r2SCAN+U predicts that monoclinic MnCr(PO$_{4}$)$_{2}$ (P2$_{1}$/m) has a 44 component of the elastic stiffness tensor in Voigt notation of 61.4 GPa, a 55 component of the elastic stiffness tensor in Voigt notation of 62.4 GPa, a 66 component of the elastic stiffness tensor in Voigt notation of 26.2 GPa, a 15 component of the elastic stiffness tensor in Voigt notation of 1.3 GPa, a 25 component of the elastic stiffness tensor in Voigt notation of 0.5 GPa and a 35 component of the elastic stiffness tensor in Voigt notation of 4.3 GPa.